First-principles data

gaseous Ir(hfac)⁺ (doublet, cation of: (hexafluoroacetylacetonato)iridium) was studied in ωB97X-D3(BJ), where its zero-point vibrational energy (ZPVE) equals 1.874 eV. Within LAK on r2SCAN geometries, an In atom (with a share of the trapped electrons; neighbours O at 2.25, 2.30, 2.35, 2.56 and 2.64 Å; nearest metal Zn at 2.84 Å; 3.27 Å from the defect) at interstitial H (charge -1; as a hydroxyl; nearest metals Ga at 2.3 Å, Zn at 2.6 Å, Ga at 2.7 Å, Zn at 2.9 Å and Zn at 3.3 Å) in amorphous oxide with a metal composition of In:Ga:Zn = 1:3:2 (remark: such values missed their lab check, which had only other elements; a learned potential made the glass; metals trap two of the electrons, and in HSE06 such forms are almost never as stable as charge +1) is found to have a ¹¹⁵In C_Q of -229 MHz and an electric-field-gradient (EFG) asymmetry η of 0.39. Within ωB97X-D3(BJ), gaseous LaO(OH)⁻ (doublet, anion of: hydroxooxolanthanum) is found to have a zero-point vibrational energy (ZPVE) of 0.373 eV. an adlayer of NH2 on the Al termination of Al3Ti(110) (supercell area of 1.4 nm²) was studied in rev-vdW-DF2 (remark: the surface itself rearranges; at best metastable in rev-vdW-DF2; may be far too high, as forms that rebuild the surface were set aside), where its eΦ at an adsorbate coverage of 14.3 per nm² equals 2.29 eV.